formula; space group; system; theory; remark; result
an In vacancy near the interface of HfO2 on In-terminated InAs(001); -; 3.5 Å into the InAs from interface 2, the lower cation-terminated (001) face of InAs against HfO2, at a site bonded to 4 As; HSE06; "one site in one model; shallow levels aren't counted; the defect moves or rebonds away from this site"; defect charge q stable over the whole InAs bandgap 1 e
α-cristobalite SiO2(101) slab bearing 4.9 single silanols (≡Si-OH) per square nanometer of surface; -; band of the Si-O stretch of OH bonded to Ga and Si (one mode per cell) at the reacting site after the step O-SiMe3* + GaMe3 → O-GaMe2* + SiMe4 (earlier: SiMe3(NMe2) binds at O-H and loses NMe2 as HNMe2), 1.6 nm² cell; PBEsol; "not checked against measurements; the product may have lower forms"; IIR per cell (E ⊥ surface) 44 km/mol
ordered Hf0.5Zr0.5O2; Pc; N_O–N_O, polar orthorhombic phase, Hf and Zr in alternate (001) planes, charge -1, spin 1/2, on the O site with 2 Hf and 1 Zr at a mean 2.11 Å and the O site with 2 Hf and 2 Zr at a mean 2.19 Å, about C1 symmetry, nucleus: Zr with 5 O at 2.06 to 2.29 Å and 2 N at 2.09 to 2.21 Å, 2.21 Å from the atom with the most spin; DD-PBE0 on HSE06 geometries; this charge is never the stable one; local spin population from Voronoi analysis -0.014 electrons
substitutional Mn on Al sites at the RuAl(110)/TaN(0001) interface (WC-type TaN, Ta-terminated); -; substituting on the most open Al site, one solute atom per 1.51 nm², matched at 6:10 surface cells, rotated by 24.7°, TaN strained by 1.6% and -0.5%; r2SCAN; "not checked against measurements; an idealized interface, with no sites tried inside the TaN"; bulk-to-segregation-site energy difference for the solute, substitutional in bulk RuAl as reference (negative = exothermic segregation) 0.14 eV
clean rutile TiO2 (110) surface; -; ordered monolayer of the phosphonic acid C7H9O3P (R-PO(OH)2 → RPO3H* + H*, R = benzyl, H* on a surface anion), 3.49 molecules per nm², 2 per cell; rev-vdW-DF2; "sensitive to the slab's thickness; protons moved, so the layer isn't quite the equation's product"; "⟨N_bonds⟩ (molecule–surface) 1.5 per molecule; average length of the bonds between the molecule's oxygen and surface titanium 2.08 angstrom"
bare Mo(110) slab; -; "Cl atom (in Cl2W; bonded to W, and to 3 Mo of the surface) of reacted WCl6 (split into Cl2W (on Mo) and 4 × Cl (on Mo)), coverage 0.89 per nm²"; PBEsol ΔSCF on r²SCAN+rVV10 geometries; "its lab check passed, but had no case like this; other products may be lower"; Cl 2p3/2 BE (vs. EF, one-point calibration to experiment) 199.88 eV
amorphous Ga-Zn mixed oxide with a molar Ga-to-Zn ratio of 1:5; -; "O atom (bonded to 1 Ga and 3 Zn; 2.99 Å from the defect) at interstitial H (charge -1; as H on metal; nearest metals Zn at 1.6 Å, Zn at 1.8 Å, Zn at 3.1 Å, Zn at 3.2 Å and Ga at 3.3 Å)"; r2SCAN; "not checked against measurements; a learned potential made the glass; usually not the lowest form at this charge; without the cell's charged background, about 0.2 eV higher per unit of positive charge; with the core hole its sign may differ"; "ΔEB(O 1s, initial state) with respect to the pristine-film O average 0.39 eV; O 1s binding energy shift in the initial-state approximation, relative to the same atom without the defect -0.01 eV"
IrAl; Pm-3m; I_i, most stable site, I next to 2 Al and 4 Ir, host Al displaced off the lattice sites; r2SCAN; the real crystal is probably full of vacancies, unlike this ideal one; "Bader charge on I -0.36 e; volume of the I atom's Bader basin 18.5 Å³"